DFT results

harmonic transition-state theory on RPBE//rev-vdW-DF2 predicts that the reaction Rh(C2H4)2(acac)* → Rh(CH3C(O)CHC(CH2)O)(C2H4)2* + H* on Rh(211) precovered with 11.2 H per nm² (1.78 nm² cell, acac: acetylacetonate) (remark: any barrier to entering the layer is left out; may be too fast, as any rise to the separated fragments isn't counted) has a log10 γ (reaction probability per gas-phase collision with the surface, no blocking by the layer, 300 °C) of -18.5.

harmonic transition-state theory on RPBE//rev-vdW-DF2 gives the bond-breaking step CH₃CH₂OH* → CH₃CH₂O* + H* on oxygen-precovered molybdenum (110), 10.7 O nm⁻² (lateral cell area: 1.12 nm²) (remark: the layer has a lower arrangement that the search missed; any barrier to entering the layer is left out) a log10 γ (reaction probability per gas-phase collision with the surface, no blocking by the layer, 300 °C) of -8.5.